Formula  Space group  Case  Theory  Remark  Result
GaAl2F9  P-3m1, trigonal  -  PET-MAD-S 1.6 (machine-learned potential)  -  single-crystal elastic constant C44 106.0 GPa
WSe3  P6/mmm  -  PET-OMAD-S (machine-learned potential)  -  shear modulus (VRH average) 27.47 GPa; modulus of elasticity (Hill average) 71.97 GPa; single-crystal elastic constant C11 124.5 GPa; single-crystal elastic constant C12 34.36 GPa; single-crystal elastic constant C13 20.97 GPa; single-crystal elastic constant C33 168.7 GPa
chalcopyrite CuTlSe2  -  -  PBE+U  -  theoretical E_gap 0.0 eV
LaYAl2O6  R32, rhombohedral  -  GGA-PBEsol  -  lowest Γ-point phonon frequency excluding acoustic modes (imaginary reported as negative) -87.80 cm^-1; ε∞ (isotropic average) 4.508; long-wavelength refractive index n∞ averaged over polarisation directions 2.123; birefringence (ne − no) -0.036
ordered W0.375Mo0.625N  P3m1, trigonal  +1.6% [0001] uniaxial strain  GGA-PBEsol  -  mean density of states in a window of roughly ±0.4 eV centred on EF 0.387 states/eV per atom; ΔE vs. the undeformed cell 5.224 meV/atom; axial stress under uniaxial loading (tensile positive) 10.88 GPa
ordered Sc0.5Al0.5N  Pna21, orthorhombic  -  r2SCAN+rVV10  doubtful: it includes the strain energy of another functional's geometry  energy per atom referenced to the C2/m structure -45.38 meV/atom
HfPbCSn  P3m1, trigonal  -  GGA-PBE  -  ΔEf 0.7 eV/atom
L12 Pt3Zn  Pm-3m, cubic  -  LAK  -  mean density of states in a window of roughly ±0.2 eV centred on EF 0.896 states/eV per atom; Fermi-surface average of vF 4.417 10⁵ m/s
ordered WS1.5Se0.5  Cm, monoclinic  -  GGA-PBE  -  theoretical E_gap 0.9 eV
ordered Sn0.25Ge0.75Se  Pm, monoclinic  +0.75% (001) biaxial strain  HSE06@PBE  -  theoretical minimum vertical band gap 1.198 eV
In3P2As  Imm2, orthorhombic  ε = +4.5% along [100], all other strain components zero  PET-OMat-S (machine-learned potential)  -  ΔE vs. the undeformed cell 16.02 meV/atom; axial stress under uniaxial loading (tensile positive) 4.007 GPa
ordered Sn0.5Ge3.5Hf3  C2/m, monoclinic  -  PET-OMat-S (machine-learned potential)  doubtful: it relaxed to a cell whose proportions differ from the given one's by over 8%  ΔEf -0.3 eV/atom